First-principles data

1. ferroelectric LiNbO3 (R3c), vanadium (V, which isn't a vacancy) on Nb's site, in the growth that favours it most, with chemical potentials relative to the elements of -6.32 eV for V and -7.45 eV for Nb: r2SCAN with HSE06 band edges (remark: not checked against measurements) E_f(q = +4, EF = E_VBM) -4.04 eV, E_f(q = +3, EF = E_VBM) -3.04 eV, E_f(q = +2, EF = E_VBM) -1.89 eV, E_f(q = 0, EF = E_VBM) 0.56 eV, E_f(q = -1, EF = E_VBM) 4.10 eV, E_f(q = -2, EF = E_VBM) 7.88 eV
2. Rh self-interstitial diffusion along the Σ3 (112)[1-10] symmetric tilt GB in CsCl-type RhAl: DFT-r2SCAN (remark: not checked against measurements) migration barrier in the easiest direction minus the bulk's, plus the segregation energy -2.26 eV